Computed values

Compound & Symmetry & Case & Theory & Electron work function [eV] & measured \\
\hline
Nb₄B₃C₂(001) & Cmcm & top layer Nb₄B₃C₂, then Nb₄B₃C₂ & r2SCAN meta-GGA & 3.91 & - \\
Ba3Sc2Cr2As2O5 & I4/mmm & (001) surface, ending in half a plane of Ba over As & r2SCAN meta-GGA & 1.40 & - \\
Y10Ga3Sb3 & P-62m & (0001) surface, ending in Y3Sb3 over 2 Y & r2SCAN meta-GGA & 3.63 & - \\
AlGaIr₂Co₂Hf₂(001) & P4̄m2 & top layer CoIr, then HfAl & r2SCAN meta-GGA & 4.39 & - \\
Sn₃PtBa(001) & I4mm & top layer Pt, then 2 Sn & r2SCAN meta-GGA & 4.90 & - \\
SrCoZn2Ga & P4/mmm & (110) surface, ending in half a plane of Zn over SrCoGa & r2SCAN meta-GGA & 3.58 & - \\
ScGeO & P4/nmm & (001) surface, ending in Sc over 2 O & r2SCAN meta-GGA & 4.07 & - \\
RuSrO₃(0001) & R3̄c & top layer a half-occupied layer of Ru, then SrO₃ & r2SCAN meta-GGA & 4.06 & RuSrO3 (Pnma): work function 5.3 eV (approximate value) \\
alpha-IrV(100) & - & top layer 2 Ir, then V & r2SCAN meta-GGA & 4.75 & - \\
Zr₆Ba₂O₁₃(100) & C2/m & top layer a half-occupied layer of O, then Ba & r2SCAN meta-GGA & 2.73 & - \\
Sn₃Zr₅N(0001) & P6₃/mcm & top layer Zr₂N, then Zr₃Sn₃ & r2SCAN meta-GGA & 2.67 & - \\
PtTm₂(100) & Pnma & top layer a half-occupied layer of Tm, then Tm and Pt & r2SCAN meta-GGA & 2.83 & - \\
In₃Sr₇O₂(001) & Cmmm & top layer Sr₅O₂, then Sr₂In₃ & r2SCAN meta-GGA & 2.79 & - \\
In₂PdEu(021) & Cmcm & top layer Eu, then In & r2SCAN meta-GGA & 3.39 & - \\
SnTa₆Sb(211) & Pm3̄ & top layer 2 Ta, then Ta₂SnSb & r2SCAN meta-GGA & 3.90 & - \\
Rh₅Ta₄Sb₅(312) & I4̄ & top layer Ta₂RhSb₃ (out of Ta₄Rh₃Sb₄), then Rh (out of RhSb) and Rh & r2SCAN meta-GGA & 4.49 & - \\